Computed values

We ran a mean-field microkinetic model on RPBE//rev-vdW-DF2 (worse than guessing on published processes) on thermal ALD of Ti5Si3 on Si/Ti-terminated Ti5Si3(0001) from Ti(CH3)2Cp2, then SiH4, then H2 (doses: 10 Pa for 2 s then 100 Pa for 10 s then 100 Pa for 10 s, with 5 s purges) (remark: this model missed its lab check; the model has no sink for the precursor's carbon, so any that stays limits growth; saturation is unsure, as dense layers rebuild the surface; no growth of Ti5Si3; that may be false, as this functional puts deposition too far uphill; not yet steady) and found that its net per-cycle Si growth at 200 °C is 0.073 atoms/nm² and its net per-cycle Ti growth at 200 °C is 0.00 atoms/nm². When thermal ALD TiSi$_2$ from TiBr$_4$ + SiH$_2$Cl$_2$ (in that order) on Si/Ti-terminated C54-TiSi$_2$(131), a < b < c convention (doses: 10 Pa for 2 s then 100 Pa for 10 s, with 5 s purges) is calculated with a mean-field microkinetic model on optB88-vdW//rev-vdW-DF2 (worse than guessing on published processes) (remark: this model missed its lab check; some by-products' volatility is assumed; saturation is unsure, as dense layers rebuild the surface; no growth of TiSi2; that may be false, as this functional puts deposition too far uphill), the net per-cycle Si growth at 100 °C is 0.00 atoms/nm², the net per-cycle Ti growth at 100 °C is 0.00 atoms/nm², the net per-cycle Si growth at 200 °C is 0.00 atoms/nm², the net per-cycle Ti growth at 200 °C is 0.00 atoms/nm², the net per-cycle Si growth at 300 °C is 0.00 atoms/nm² and the net per-cycle Ti growth at 300 °C is 0.00 atoms/nm².